Computed values

Calculations on the hafnium zinc nitride Hf3ZnN (Cmcm) with revPBE yield a density of states within about 0.4 eV of the Fermi level of 0.586 states/eV per atom. With r2SCAN, we obtain for the (010) surface of ordered Sb2Se1.5Te1.5 (C2/m) (4.1 Å thick) an electron affinity of 3.64 eV.